Calculated properties

Crystal	System	Theory	Remark	Result
amorphous SiO2 with 4.1 OH/nm²	reaction Ru(PhEt)(Et-chd) → Ru(PhEt)* + Et-chd (Ru(PhEt)(Et-chd) = (1-ethyl-1,4-cyclohexadiene)(ethylbenzene)ruthenium) at a full inhibitor layer of (dimethylamino)trimethylsilane (bound by SiMe3(NMe2) + H* → SiC3H9* + C2H7N; 2.8 per nm²), supercell area 1.45 nm², p_gas = 10 Pa	transition-state theory on HSE06-D3(BJ)//r²SCAN+rVV10	not checked against measurements; a higher saddle may lie on the way; crowded by its periodic images; from a constrained structure, not a true saddle; one patch of a glass that a learned potential made; other bonds change too; the constraint may raise the top; the slab has a lower form; the true top may be higher; with estimated vibrations	log10 of the net turnover frequency in s⁻¹ at 150 °C, neglecting competing reactions -40.7; log10 of the net turnover frequency in s⁻¹ at 250 °C, neglecting competing reactions -33.4; log10 of the net turnover frequency in s⁻¹ at 350 °C, neglecting competing reactions -28.3
(111)-oriented TiN terminated by a full monolayer of NH instead of the next plane of nitrogen	reaction N-H* + HfCp(NMe2)3 → N-Hf(C5H5)(NMe2)2* + HNMe2 (HfCp(NMe2)3 = (cyclopentadienyl)tris(dimethylamido)hafnium), supercell area 0.93 nm², p_gas = 10 Pa	transition-state theory on rev-vdW-DF2//r²SCAN+rVV10	this method missed its lab check on sticking probabilities; a higher saddle may lie on the way; crowded by its periodic images; the saddle covers only part of the step	log10 of the net turnover frequency in s⁻¹ at 150 °C, neglecting competing reactions -18.3; log10 of the net turnover frequency in s⁻¹ at 250 °C, neglecting competing reactions -15.9; log10 of the net turnover frequency in s⁻¹ at 350 °C, neglecting competing reactions -14.2; log10 of the net turnover frequency in s⁻¹ at 450 °C, neglecting competing reactions -13.0
clean (110) facet of W	reaction MoCl5 → MoCl4* + Cl* at a full inhibitor layer of octylphosphonic acid (bound by OctPO3H2 → PC8H18O3* + ½ H2; 5.4 per nm²), less one molecule per cell,, supercell area 1.48 nm², p_gas = 10 Pa	transition-state theory on r²SCAN+rVV10	not checked against measurements; an inhibitor lifts off the surface, over an unknown barrier; from a constrained structure, not a true saddle; includes a rearrangement of the surface; other bonds change too; the adsorbed precursor is ionized, so this holds only at about one per cell; the inhibitors move aside, over an unknown barrier; the reference layer relaxed to a lower form; the top may be a constrained point on the way into the layer; the top may be too high; with estimated vibrations	log10 of the net turnover frequency in s⁻¹ at 250 °C, neglecting competing reactions 4.1; log10 of the net turnover frequency in s⁻¹ at 400 °C, neglecting competing reactions 4.1; log10 of the net turnover frequency in s⁻¹ at 550 °C, neglecting competing reactions 3.7
clean (0001) facet of Ru	reaction Cu(dmap)2 → C10H23CuN2O2* + H* (by C-H scission; Cu(dmap)2 = bis(1-dimethylamino-2-propoxo)copper), supercell area 1.57 nm², p_gas = 10 Pa	transition-state theory on optB88-vdW//r²SCAN+rVV10	r2SCAN+rVV10 missed its lab check on sticking probabilities; assumes that the H is carried off; other bonds change too; the adsorbed molecule has a nearly broken bond	log10 of the net turnover frequency in s⁻¹ at 150 °C, neglecting competing reactions 3.7; log10 of the net turnover frequency in s⁻¹ at 250 °C, neglecting competing reactions 4.1; log10 of the net turnover frequency in s⁻¹ at 350 °C, neglecting competing reactions 4.1; log10 of the net turnover frequency in s⁻¹ at 450 °C, neglecting competing reactions 4.1
OH-covered wurtzite CoO(0001) (5.7 bridging OH/nm²) as a model for the native oxide on Co	reaction MoO2Cl2 → MoO2Cl* + Cl* at a full inhibitor layer of butylphosphonic acid (bound by BuPO3H2 → PC4H10O3* + H*; 2.8 per nm²), less one molecule per cell,, supercell area 1.40 nm², p_gas = 10 Pa	transition-state theory on HSE06-D3(BJ)//r²SCAN+rVV10	not checked against measurements; the inhibitors move aside, over an unknown barrier; the product can fall back, so it assumes a further step that takes 1 s; with estimated vibrations	log10 of the net turnover frequency in s⁻¹ at 250 °C, neglecting competing reactions 3.8; log10 of the net turnover frequency in s⁻¹ at 400 °C, neglecting competing reactions 3.2; log10 of the net turnover frequency in s⁻¹ at 550 °C, neglecting competing reactions 1.8
bare Cu(110)	reaction MoO2Cl2 → MoO2Cl* + Cl* at a full inhibitor layer of aniline (bound by aniline → C6H6N* + ½ H2; 3.7 per nm²), 1.08 nm² cell, gas at 10 Pa	transition-state theory on rev-vdW-DF2//r²SCAN+rVV10	not checked against measurements; an inhibitor lifts off the surface, over an unknown barrier; from a constrained structure, not a true saddle; includes a rearrangement of the surface; the inhibitors move aside, over an unknown barrier; the top may be a constrained point on the way into the layer; with estimated vibrations	log10 of the net turnover frequency in s⁻¹ at 250 °C, neglecting competing reactions -11.2; log10 of the net turnover frequency in s⁻¹ at 400 °C, neglecting competing reactions -8.8; log10 of the net turnover frequency in s⁻¹ at 550 °C, neglecting competing reactions -7.3
amorphous WO3, OH coverage 4.1 nm⁻² (native WOx model)	reaction Mo(PhEt)2 → Mo(PhEt)* + PhEt (Mo(PhEt)2 = bis(ethylbenzene)molybdenum), supercell area 1.46 nm², p_gas = 10 Pa	transition-state theory on HSE06-D3(BJ)//r²SCAN+rVV10	r2SCAN+rVV10 missed its lab check on sticking probabilities; a lower path may exist; an electron probably moves on adsorption; an upper limit; from a constrained structure, not a true saddle; its electronic state is in doubt; one patch of a glass that a learned potential made; the adsorbed molecule is an ion; with estimated vibrations	log10 of the net turnover frequency in s⁻¹ at 150 °C, neglecting competing reactions 0.1; log10 of the net turnover frequency in s⁻¹ at 250 °C, neglecting competing reactions 1.2; log10 of the net turnover frequency in s⁻¹ at 350 °C, neglecting competing reactions 0.6; log10 of the net turnover frequency in s⁻¹ at 450 °C, neglecting competing reactions 0.1
amorphous HfO2 with 6.7 OH/nm²	reaction O-H* + Hf(NEtMe)4 → O-Hf(NEtMe)3* + HNEtMe (Hf(NEtMe)4 = tetrakis(ethylmethylamido)hafnium) at a full inhibitor layer of aniline (bound by aniline + OH* → C6H6N* + H2O; 4.2 per nm²), less one molecule per cell,, supercell area 1.19 nm², p_gas = 10 Pa	transition-state theory on optB88-vdW//r²SCAN+rVV10	not checked against measurements; a surface atom is drawn up, over an unknown barrier; an unconfirmed saddle; crowded by its periodic images; one patch of a glass that a learned potential made; with estimated vibrations	log10 of the net turnover frequency in s⁻¹ at 150 °C, neglecting competing reactions -2.2; log10 of the net turnover frequency in s⁻¹ at 250 °C, neglecting competing reactions -2.0; log10 of the net turnover frequency in s⁻¹ at 350 °C, neglecting competing reactions -2.2